First-principles data

MgZn2As2P4 (space group P-42m) | PBEsol | density of electronic states g(E) within roughly 0.4 eV on either side of the Fermi level: 0.266 states/eV per atom